Calculated properties

Q: What does r²SCAN + Boltzmann transport with a constant mean free path give for CrB-type NbB [Cmcm] (DFT-r2SCAN optimised structure, c_0 < a_0 < b_0) (remark: this method missed its lab check)?
A: The ordinary weak-field Hall coefficient at 295 K (negative if electron-like) (field along a) is -5.28 ×10⁻¹⁰ m³/C, the ordinary weak-field Hall coefficient at 295 K (negative if electron-like) (field along b) is -3.91 ×10⁻¹⁰ m³/C, the ordinary weak-field Hall coefficient at 295 K (negative if electron-like) (field along c) is -8.34 ×10⁻¹⁰ m³/C and the ordinary weak-field Hall coefficient at 295 K (negative if electron-like) (averaged over directions) is -5.84 ×10⁻¹⁰ m³/C.

Task: estimate the LAK + Boltzmann transport with a constant mean free path result for full-Heusler PbPd2Y (crystal structure from r2SCAN) (remark: the same calculation in r2SCAN missed its lab check; the lattice has imaginary phonons at 295 K in one or more functionals).
Answer: ordinary weak-field Hall coefficient at 295 K (negative if electron-like) 2.90 ×10⁻¹⁰ m³/C

Task: estimate the HSE06 + Boltzmann transport with a constant relaxation time result for SnAuLi [P6_3/mmc] (crystal structure from r2SCAN) (remark: the same calculation in r2SCAN missed its lab check on Hall coefficients for a constant mean free path).
Answer: ordinary weak-field Hall coefficient at 295 K (negative if electron-like) (field along a) 1.65 ×10⁻¹⁰ m³/C, ordinary weak-field Hall coefficient at 295 K (negative if electron-like) (field along c) 5.97 ×10⁻¹⁰ m³/C and ordinary weak-field Hall coefficient at 295 K (negative if electron-like) (averaged over directions) 3.09 ×10⁻¹⁰ m³/C

Q: What does r²SCAN with spin–orbit coupling + Boltzmann transport with a constant relaxation time give for RuMo2B2 [Pnnm] (DFT-r2SCAN optimised structure, c_0 < a_0 < b_0) (remark: the same calculation in r2SCAN missed its lab check on Hall coefficients for a constant mean free path; the mean Hall coefficient's sign depends on the scattering that is assumed; so anisotropic that a polycrystal's value can lie far from the mean)?
A: The ordinary weak-field Hall coefficient at 295 K (negative if electron-like) (field along a) is -2.48 ×10⁻¹⁰ m³/C, the ordinary weak-field Hall coefficient at 295 K (negative if electron-like) (field along b) is 0.476 ×10⁻¹⁰ m³/C, the ordinary weak-field Hall coefficient at 295 K (negative if electron-like) (field along c) is 0.770 ×10⁻¹⁰ m³/C and the ordinary weak-field Hall coefficient at 295 K (negative if electron-like) (averaged over directions) is -0.410 ×10⁻¹⁰ m³/C.

Q: What does LAK + Boltzmann transport with a constant mean free path give for V2AlC MAX phase [P63/mmc] (r2SCAN structure) (remark: the same calculation in r2SCAN missed its lab check; a component's sign depends on the scattering that is assumed; so anisotropic that a polycrystal's value can lie far from the mean)?
A: The ordinary weak-field Hall coefficient at 295 K (negative if electron-like) (field along a) is -1.30 ×10⁻¹⁰ m³/C, the ordinary weak-field Hall coefficient at 295 K (negative if electron-like) (field along c) is -0.524 ×10⁻¹⁰ m³/C and the ordinary weak-field Hall coefficient at 295 K (negative if electron-like) (averaged over directions) is -1.04 ×10⁻¹⁰ m³/C.

Task: estimate the LAK + Boltzmann transport with a constant relaxation time result for Nb2Se [C2/m] (relaxed using the r2SCAN functional, b the shortest axis and a the longest) (remark: the same calculation in r2SCAN missed its lab check on Hall coefficients for a constant mean free path).
Answer: ordinary weak-field Hall coefficient at 295 K (negative if electron-like) (averaged over directions) -6.68 ×10⁻¹⁰ m³/C

Q: What does r²SCAN + Boltzmann transport with a constant mean free path give for ZnPdY [Pnma] (DFT-r2SCAN optimised structure, b_0 < a_0 < c_0) (remark: this method missed its lab check; so anisotropic that a polycrystal's value can lie far from the mean)?
A: The ordinary weak-field Hall coefficient at 295 K (negative if electron-like) (field along a) is 2.00 ×10⁻¹⁰ m³/C, the ordinary weak-field Hall coefficient at 295 K (negative if electron-like) (field along b) is 1.72 ×10⁻¹⁰ m³/C, the ordinary weak-field Hall coefficient at 295 K (negative if electron-like) (field along c) is 2.54 ×10⁻¹⁰ m³/C and the ordinary weak-field Hall coefficient at 295 K (negative if electron-like) (averaged over directions) is 2.09 ×10⁻¹⁰ m³/C.

Task: estimate the PBEsol + Boltzmann transport with a constant mean free path result for LaTe3 [Cmcm] (relaxed using the r2SCAN functional, a the shortest axis and b the longest) (remark: the same calculation in r2SCAN missed its lab check; without dispersion, so weakly bound layers or chains may lie too far apart; may not be converged; so anisotropic that a polycrystal's value can lie far from the mean; numerically unsure, as it hardly conducts in one direction).
Answer: ordinary weak-field Hall coefficient at 295 K (negative if electron-like) (field along a) -2.47 ×10⁻¹⁰ m³/C, ordinary weak-field Hall coefficient at 295 K (negative if electron-like) (field along b) 0.023 ×10⁻¹⁰ m³/C, ordinary weak-field Hall coefficient at 295 K (negative if electron-like) (field along c) -5.44 ×10⁻¹⁰ m³/C and ordinary weak-field Hall coefficient at 295 K (negative if electron-like) (averaged over directions) -2.63 ×10⁻¹⁰ m³/C

Q: What does r²SCAN with spin–orbit coupling + Boltzmann transport with a constant mean free path give for Sn2Cu2Y [P4/nmm] (crystal structure from r2SCAN) (remark: the same calculation in r2SCAN missed its lab check)?
A: The ordinary weak-field Hall coefficient at 295 K (negative if electron-like) (field along a) is 2.31 ×10⁻¹⁰ m³/C, the ordinary weak-field Hall coefficient at 295 K (negative if electron-like) (field along c) is 2.49 ×10⁻¹⁰ m³/C and the ordinary weak-field Hall coefficient at 295 K (negative if electron-like) (averaged over directions) is 2.37 ×10⁻¹⁰ m³/C.

Q: What does PBEsol + Boltzmann transport with a constant mean free path give for BaSi [Cmcm] (DFT-r2SCAN optimised structure, c_0 < a_0 < b_0) (remark: the same calculation in r2SCAN missed its lab check; the mean Hall coefficient's sign depends on the scattering that is assumed; so anisotropic that a polycrystal's value can lie far from the mean)?
A: The ordinary weak-field Hall coefficient at 295 K (negative if electron-like) (field along a) is -27.0 ×10⁻¹⁰ m³/C, the ordinary weak-field Hall coefficient at 295 K (negative if electron-like) (field along b) is 21.1 ×10⁻¹⁰ m³/C, the ordinary weak-field Hall coefficient at 295 K (negative if electron-like) (field along c) is -34.5 ×10⁻¹⁰ m³/C and the ordinary weak-field Hall coefficient at 295 K (negative if electron-like) (averaged over directions) is -13.5 ×10⁻¹⁰ m³/C.

Task: estimate the HSE06 + Boltzmann transport with a constant mean free path result for MoP2 [Cmc21] (r2SCAN structure, axes a < c < b) (remark: the same calculation in r2SCAN missed its lab check; a component's sign depends on the scattering that is assumed; so anisotropic that a polycrystal's value can lie far from the mean).
Answer: ordinary weak-field Hall coefficient at 295 K (negative if electron-like) (field along a) -24.8 ×10⁻¹⁰ m³/C, ordinary weak-field Hall coefficient at 295 K (negative if electron-like) (field along b) 15.5 ×10⁻¹⁰ m³/C, ordinary weak-field Hall coefficient at 295 K (negative if electron-like) (field along c) -36.1 ×10⁻¹⁰ m³/C and ordinary weak-field Hall coefficient at 295 K (negative if electron-like) (averaged over directions) -15.1 ×10⁻¹⁰ m³/C

Task: estimate the PBEsol + Boltzmann transport with a constant mean free path result for Ir2Y5 [C2/c] (relaxed using the r2SCAN functional, b the shortest axis and a the longest) (remark: the same calculation in r2SCAN missed its lab check; a component's sign depends on the scattering that is assumed).
Answer: ordinary weak-field Hall coefficient at 295 K (negative if electron-like) (averaged over directions) -2.56 ×10⁻¹⁰ m³/C